Simulation summary

crystal & case & method & remark & energy of formation [eV] \\
\hline
alpha-silicon nitride & neutral vacancy on the N sublattice (V$_{N}$) (site 2 of 4), 28-atom host supercell, N-rich regime & PBEsol+D3 & doubtful: it includes the strain energy of another functional's geometry & 6.18 \\